Calculated properties

With DFT-r2SCAN, we obtain for Al$_2$NTi$_6$(10$\bar{1}$1) surface (P$\bar{3}$m1) (top layer 2 Ti, then 2 Ti) a work function of 3.6 eV.

Calculations on Bi$_4$InS$_7$(010) surface (Cm) (top layer Bi$_4$InS$_7$, then Bi$_4$InS$_7$) with r2SCAN+rVV10 yield a work function of 4.4 eV.

With DFT-r2SCAN, we obtain for LaPt$_2$ScSi$_2$(0001) surface (P$\bar{3}$m1) (top layer La, then PtSi) a work function of 3.2 eV.

With DFT-r2SCAN, we obtain for Ge$_2$RhY(100) surface (Immm) (top layer Ge2RhY, then Ge2RhY) a work function of 4.3 eV.

With DFT-r2SCAN, we obtain for B$_4$Ir$_5$Sr$_2$(001) surface (Fmmm) (top layer 2 Ir, then Sr) a work function of 4.3 eV.

Calculations on GdTl(100) surface (P4/mmm) (top layer Tl, then Gd) with DFT-r2SCAN yield a work function of 4.2 eV.

Calculations on InNY$_3$(111) surface (Pm$\bar{3}$m) (top layer half a plane of N, then Y$_3$In) with DFT-r2SCAN yield a work function of 3.9 eV.

Calculations on CuGa$_2$Zr(100) surface (P4/mmm) (top layer CuGa, then ZrGa) with DFT-r2SCAN yield a work function of 4.2 eV.

With DFT-r2SCAN, we obtain for the (110) surface of DyCu4Ag (F-43m) (ending in 2 Cu over DyCu2Ag) a work function of 4.3 eV.

With DFT-r2SCAN, we obtain for IrSn$_4$(0001) surface (P3$_1$21) (top layer 2 Sn, then Sn) a work function of 4.5 eV.

Calculations on Mo$_3$Si$_4$Tm$_2$(010) surface (P2$_1$/c) (top layer TmMo, then Si) with DFT-r2SCAN yield a work function of 3.4 eV.

Calculations on the (010) surface of La3Pd5Si (Imma) (ending in LaPdSi over 2 Pd) with DFT-r2SCAN yield a work function of 3.5 eV.

With DFT-r2SCAN, we obtain for ErMn$_2$(0001) surface (P6$_3$/mmc) (top layer half a plane of Mn, then Er) a work function of 2.9 eV.

Calculations on the (11-21) surface of ScRuGe (P-62m) (ending in 2 Ge over 2 Sc) with DFT-r2SCAN yield a work function of 4.1 eV.

Calculations on Ba$_6$In$_5$N(10$\bar{1}$1) surface (R$\bar{3}$c) (top layer Ba, then In) with DFT-r2SCAN yield a work function of 2.5 eV.

Calculations on the (011) surface of Ba2TmCu3O7 (Pmmm) (ending in O over O and TmCu) with DFT-r2SCAN yield a work function of 5.5 eV.

With DFT-r2SCAN, we obtain for magnetoplumbite-type strontium hexaaluminate(10$\bar{1}$2) surface (top layer half a plane of Al, then AlO) a work function of 5.0 eV.

With DFT-r2SCAN, we obtain for NdP$_2$Rh$_2$(001) surface (P4/nmm) (top layer half a plane of P, then Nd) a work function of 4.2 eV.

Calculations on the (100) surface of Y2Ti3Si4 (P21/c) (ending in Si over Y) with DFT-r2SCAN yield a work function of 4.3 eV.

With DFT-r2SCAN, we obtain for hexagonal copper(II) sulfide(0001) surface (top layer CuS, then Cu) a work function of 5.6 eV.

Calculations on the (001) surface of V7O13 (P-1) (ending in O over O and 2 V) with DFT-r2SCAN yield a work function of 4.8 eV.

With r2SCAN+rVV10, we obtain for As$_4$Ba$_3$Cd$_2$(100) surface (C2/m) (top layer As, then Cd) a work function of 4.4 eV.

Calculations on CuPdRhS$_4$(110) surface (Imma) (top layer half a plane of Cu, then PdRhS$_4$) with DFT-r2SCAN yield a work function of 5.3 eV.

With DFT-r2SCAN, we obtain for NbPd$_3$Zn$_2$(103) surface (P4/mmm) (top layer NbPd$_3$Zn$_2$, then NbPd$_3$Zn$_2$) a work function of 4.7 eV.

Calculations on the (0001) surface of Fe3Al9Si (P63/mmc) (ending in 3 Al over Fe3Al3) with DFT-r2SCAN yield a work function of 3.9 eV.

With DFT-r2SCAN, we obtain for AuIn$_2$Pt(0001) surface (P$\bar{3}$m1) (top layer In, then Pt) a work function of 3.8 eV.

With DFT-r2SCAN, we obtain for the (001) surface of Y4PdAu3 (Pmm2) (ending in Y over Au and Au) a work function of 3.3 eV.

Calculations on the (0001) surface of La2Pd3AuSn2 (P3m1) (ending in half a plane of Au over Sn) with DFT-r2SCAN yield a work function of 4.5 eV.

Calculations on Bi$_8$Se$_3$(01$\bar{1}$2) surface (R$\bar{3}$m) (top layer half a plane of Se, then Bi) with r2SCAN+rVV10 yield a work function of 4.2 eV.

With DFT-r2SCAN, we obtain for CuHoPb(0001) surface (P6$_3$mc) (top layer Cu, then Pb) a work function of 4.8 eV.

Calculations on Sn$_5$Te$_6$(10$\bar{1}$1) surface (R$\bar{3}$m) (top layer Te, then Te, Sn and Sn) with r2SCAN+rVV10 yield a work function of 4.7 eV.

Calculations on XA-type CoFe$_2$Si(111) surface (top layer Fe, then Co) with DFT-r2SCAN yield a work function of 4.2 eV.